First-principles data

Q: What does ωB97M-V//ωB97X-D3(BJ) give for gaseous Co(OAc)2 (name: bis(acetato)cobalt)?
A: The Co 3d share of the extra electron's orbital in the rearranged anion is 64 %, the Co 4s share of the extra electron's orbital in the rearranged anion is 29 %, the O 2p share of the extra electron's orbital in the rearranged anion is 5 % and the root-mean-square radius of the extra electron's orbital in the rearranged anion is 1.3 Å.